Computed values

When a surface O atom (bonded to Si, and to Co of the adsorbate; 0.3 Å below the adsorbate-free surface's top heavy atom) beside the adsorbed product of the step O-Co(C5H5)* + HCOOH → O-Co(O2CH)* + CpH (earlier: CoCp2 binds at O-H and loses Cp as CpH) on (101)-oriented α-cristobalite SiO$_{2}$ with a single-silanol surface concentration of 4.9 × 10¹⁴ cm⁻² (coverage 0.61 per nm²) is calculated with r2SCAN ΔSCF on r2SCAN+rVV10 geometries (remark: its lab check passed, but had no case like this; the product may have lower forms), the O 1s BE (vs. E$_{vac}$ of the adsorbate-free surface, one-point calibration to experiment) is 536.21 eV, the ΔE$_{B}$(O 1s) relative to the substrate line is -1.76 eV, the initial-state O 1s chemical shift referenced to the substrate signal is -1.22 eV and the relaxation contribution to the O 1s chemical shift with respect to the substrate peak is -0.54 eV.
We ran r2SCAN+rVV10//rev-vdW-DF2 on Si$_{2}$Cl$_{6}$ adsorbed on a silicon-terminated CoSi$_{2}$(111) slab precovered with 8.1 chlorine atoms per nm² (1.12 nm² cell) (remark: the same calculation in rev-vdW-DF2 missed its lab check on clean surfaces; the surface itself rearranges) and found that its adsorption energy (negative values indicate binding) is -0.38 eV and its change in E$_{ads}$ with respect to the pristine surface (positive = less strongly bound) is 0.13 eV.
When a Ge dangling bond (backed by two Si and one Ge) with added Cl near the interface of SiO2 on relaxed Si0.75Ge0.25(001) (0.9 Å into the Si0.75Ge0.25 from interface 1) is calculated with HSE06 (remark: one site in one model; the site was built around H, so may be tight; a lower structure may be missing; not checked against measurements), the passivation reaction energy relative to Cl$_{2}$ molecules, with the Fermi level at Si$_{0.75}$Ge$_{0.25}$ midgap (negative if exothermic) is -1.95 eV and the passivation reaction energy (negative if exothermic) from HCl, releasing 1/2 H$_{2}$, Fermi level at mid-gap of Si$_{0.75}$Ge$_{0.25}$ is -0.97 eV.
When a Cr substitutional on Hf (Cr$_{Hf}$) in m-HfO$_{2}$ (charge -1, 3 unpaired electrons, no free-carrier scattering, 1e20 defects/cm³, averaged over directions) is calculated with r2SCAN + T-matrix and Boltzmann transport (remark: this method missed its lab check on dopants that give free carriers; the defect's scattering is probably a little low; leaves out scattering by the defect's spin or reorientation; the host's anharmonic force constants fit less well than usual), the κ$_{lat}$(200 K) is 18.4 W/mK, the κ$_{lat}$(400 K) is 8.87 W/mK and the κ$_{lat}$(600 K) is 6.05 W/mK.
When a surface Ru atom (bonded to H, 6 Al and 4 Ru; level with the adsorbate-free surface's top heavy atom) beside intact adsorbed dicobalt hexacarbonyl tert-butylacetylene on clean RuAl(110) (coverage 1.00 per nm²) is calculated with r2SCAN ΔSCF on r2SCAN+rVV10 geometries (remark: its lab check passed, but had no case like this; partly dissociated, with a bond stretched by over 18%; at best metastable, as a reacted form is lower), the ΔE$_{B}$(Ru 3d5/2) relative to the substrate line is -0.08 eV, the initial-state Ru 3d5/2 chemical shift referenced to the substrate signal is -0.06 eV and the relaxation contribution to the Ru 3d5/2 chemical shift with respect to the substrate peak is -0.02 eV.
We ran r²SCAN on B on Si's site near the interface of SiO2 on Si(001) (model 2) (8.0 Å into the Si from interface 1) (remark: one site in one model; shallow levels aren't counted) and found that its Fermi-level-independent charge state within the band gap of Si is -1 e.
We ran G0W0@ωB97X-D3(BJ)//ωB97X-D3(BJ) on gaseous FeCp (name: (cyclopentadienyl)iron) (remark: not checked against measurements; a ground state's spin is unsure) and found that its E$_{B}$ of occupied level 19 (numbered from the HOMO, degenerate levels grouped) is 27.2 eV.
When a Nb substitutional on Zr adjacent to a F interstitial defect (Nb$_{Zr}$–F$_{i}$) in monoclinic ZrO$_{2}$ (#14) (charge -1, spin 1/2, about C1 symmetry, nucleus: Zr with 7 O at 2.04 to 2.30 Å, 3.8 Å from the atom with the most spin) is calculated with HSE06 (remark: hardly checked against measurements for such a metal; the isotropic part lacks core polarization), the anisotropic component (A∥ − A$_{iso}$)/2 of the ⁹¹Zr hyperfine tensor is -0.93 MHz.
We ran r2SCAN on r2SCAN+rVV10 geometries on an F atom (bonded to 2 W of the surface; one of 2 alike) of reacted SF4 (split into S (on W) and 4 × F (on W)) on uncovered (110) face of tungsten (coverage 0.88 per nm²) (remark: other products may be lower) and found that its initial-state Bader charge of F (no core hole) is -0.72 e, its Bader charge of F with the core hole (hole charge included) is -0.06 e and its Bader electrons gained by the adsorbate upon core-hole creation (overestimates the charge transfer) is 0.39.
When an O vacancy plus H close to the interface between monoclinic-phase HfO$_{2}$(001) and amorphous SiO$_{2}$ (0.7 Å into the monoclinic HfO2 from interface 1) is calculated with HSE06 (remark: one site in one model; the defect moves or rebonds away from this site; the passivant doesn't stay bonded at the defect; includes a wider rearrangement of the stack; its depth differs with its charge; not checked against measurements), the binding energy (positive if bound) relative to interstitial H 4.7 Å into the monoclinic HfO2 (Fermi level at the VBM of monoclinic HfO2) is 0.48 eV and the binding energy (positive if bound) relative to interstitial H 4.7 Å into the monoclinic HfO2 (Fermi level at mid-gap of monoclinic HfO2) is 0.48 eV.
We ran r2SCAN ΔSCF on r2SCAN+rVV10 geometries on a C atom (in CH3; bonded to 3 H, and to Al of the surface) of reacted AlMe2(OiPr) (split into C4H10AlO (on Al and O) and CH3 (on Al)) on pristine α-Al$_{2}$O$_{3}$(0001) (coverage 0.73 per nm²) (remark: not checked against measurements; other products may be lower) and found that its initial-state part of the C 1s shift (relative to C bonded to 3 H and Al in gaseous AlMe2(OiPr)) is 0.27 eV.
We ran PBE0-D3(BJ)/SMD//B3LYP-D4 on the aqueous oxidation of the Si-Si bond of SiH(OSiH3)(SiH3)-SiH3 (a cluster model of silicon's native oxide) by H2O2 with HF (3 further explicit waters, etchant at 1 mol/L, its parts already together, multistep oxidation) (remark: this method missed its lab check; the change with temperature is unreliable) and found that its log₁₀(k$_{TST}$/s⁻¹) per bond (80 °C, [preassociated etchant] = 1 M) is -2.6.
We ran r2SCAN+rVV10 on EtSH adsorbed on GaN(0001), with H on three in four of the top Ga atoms (coverage 0.95 per nm², intact) (remark: the slab has an unscreened polarization field) and found that its surface preparation energy (distortion to the adsorption geometry) is 0.31 eV, its adsorbate distortion energy is 0.03 eV, its adsorbate-surface interaction energy relative to the deformed fragments is -1.78 eV and its nonlocal dispersion component of E$_{ads}$ is -0.30 eV.
When an In atom (bonded to 5 O; 3.87 Å from the defect) at interstitial H (charge +1; as a hydroxyl; nearest metals Ga at 2.4 Å, Zn at 2.4 Å, Ga at 2.9 Å, Zn at 3.0 Å and In at 3.3 Å) in amorphous phase of In-Ga-Zn-O with 2:1:2 cation stoichiometry is calculated with r²SCAN (remark: such values missed their lab check, which had only other elements; a learned potential made the glass), the ¹¹⁵In NMR quadrupolar coupling parameter C_Q is 214 MHz and the EFG asymmetry parameter η is 0.14.
We ran r²SCAN on a Ga atom (neighbours O at 1.86, 1.87, 1.90 and 1.91 Å; nearest metal Ga at 2.87 Å; 2.28 Å from the defect) at an O vacancy (charge +2; the missing O was bonded to 2 Ga and 1 Zn; nearest metals Ga at 2.0 Å, Ga at 2.3 Å, Zn at 2.5 Å, Ga at 3.1 Å and Ga at 3.4 Å) in amorphous Ga-Zn oxide (Ga:Zn = 2:1) (remark: such values missed their lab check; a learned potential made the glass; includes a lasting rearrangement of the glass) and found that its ⁷¹Ga quadrupole coupling constant (C_Q) is -18.9 MHz and its EFG asymmetry parameter η is 0.61.
We ran HSE06 on r2SCAN+rVV10 geometries on Pca2₁ ZrO$_{2}$ with 6.25% Sn on the cation sites ((001) film at -2% biaxial strain, one quasi-random Zr30Sn2O64 cell, uniform polarization reversal through the tetragonal structure) and found that its theoretical VBM–CBM gap (at the transition state) is 5.53 eV.